Compound; Space group; System; Method; Remark; Result
Ta2NbWMo2; Cmm2; (010) surface, t_film = 9.2 Å; PET-OMat-S (machine-learned potential); -; surface energy σ 2.5 J/m²
Cu3Zn2; Immm; (001) surface, t_film = 6.7 Å; GGA-PBEsol; doubtful: it includes the strain energy of another functional's geometry; surface energy σ 1.8 J/m²
B2 PdAl; -; Al_Pd[0] defect, simulation box of 32 atoms; GGA-PBE; -; "average nearest-neighbor outward relaxation at the defect site 0.078 angstrom; largest host-atom relaxation distance 0.087 angstrom"
CdI2-type hafnium(IV) sulfide; -; two-dimensional crystal, 1-layer; rev-vdW-DF2; -; cleavage energy Ecl 0.3 J/m²
Bi8O8TeSe3; C2/m; -; GGA-PBEsol; doubtful: the gap is so narrow that the bands may be inverted; me* 0.15 m0
W3Mo2N5; Cm; -; r²SCAN; -; DOS within ~0.4 eV of EF 0.516 states/eV per atom
Co2NiSi6; I4/mmm; -; r²SCAN; -; DOS within ~0.2 eV of EF 0.226 states/eV per atom
Zn3HgCd4Te8; C2; -; PET-OMat-S (machine-learned potential); -; bulk elastic modulus 37 GPa
IrCoNiSi6; Imm2; Co_Ir[0] defect, 36-atom supercell, elemental reference states; r²SCAN; doubtful: it includes the strain energy of another functional's geometry; defect formation energy 0.4 eV
monoclinic GaTe; C2/m; neutral Ga-on-Te antisite (site 2 of 3), 36-atom cell, Ga-rich; PBE+D3; doubtful: it includes the strain energy of another functional's geometry; defect formation energy 1.0 eV
GaAl3InSb5; Cm; -; r²SCAN; -; "density 4.768 g/cm^3; ⟨dNN⟩ 2.683 angstrom; lattice parameter a 22.94 angstrom; b lattice parameter 4.417 angstrom; unit-cell parameter c 6.246 angstrom; conventional-cell β 105.8 degrees"
Mg2ZnO3; P2_1/m; V_O[0] defect (next to 5 Mg and 1 Zn), 24-atom supercell, elemental reference states; optB88-vdW; doubtful: it includes the strain energy of another functional's geometry; defect formation energy 6.6 eV